Calculated properties

| formula | space group | theory | result |
|---|---|---|---|
| Cu3(SeO3)2Cl2 | C2/m | r2SCAN+U+rVV10 | O 2p electron count per atom (filled states) 4.9; mean energy of the filled oxygen 2p states measured from the valence band edge -3.41 eV |
| MgNiRuIn | F-43m | r2SCAN | electronic DOS at the Fermi energy 0.44 per eV per atom |